DFT results

Formula; Case; Functional; Remark; Result
an interstitial N2 molecule in amorphous In-Zn oxide (In:Zn = 2:1); Fermi level at the conduction band minimum, against N2 gas; HSE06 (relaxed in HSE06); "a learned potential made the glass; not checked against measurements; without dispersion"; standard deviation of the defect formation energy over void-adjacent sites (q = 0) 0.38 eV
one extra H2O molecule (intact or dissociated into two OH groups) in amorphous In-Ga-Zn-O (In:Ga:Zn = 3:1:1); Fermi level at the conduction band minimum, against water vapour; HISS; "a learned potential made the glass; not checked against measurements, and a related check on crystals missed; without dispersion"; "standard deviation over sites beside voids of the formation energy (charge 0, as two hydroxyls) 0.29 eV; standard deviation over sites beside voids of the formation energy (charge 0, as a whole molecule) 0.29 eV"